First-principles data

Compound & System & Method & Remark & ΔEB(O 1s, initial state) with respect to the pristine-film O average [eV] & O 1s binding energy shift without final-state effects, relative to the same atom in the absence of the defect [eV] \\
\hline
underdense amorphous InGaZnO4 of density 4.75 g/cm³ & O atom (bonded to 4 Zn; 2.70 Å from the defect) at an O vacancy holding one H (charge +1; as H on metal; the missing O was bonded to 2 In and 1 Zn; nearest metals In at 2.1 Å, Zn at 2.5 Å, In at 2.6 Å, Zn at 2.9 Å and Zn at 3.7 Å) & DFT (r2SCAN) & not checked against measurements; a learned potential made the glass; without the cell's charged background, about 0.2 eV higher per unit of positive charge; with the core hole its sign may differ & 0.53 & 0.63 \\